BEEF-vdW predicts that HfZrCl4Br4 (space group P2) has a ΔH_mix relative to HfCl2Br2 (P2/c) and ZrCl2Br2 (P2/c) of -0.175 meV/atom.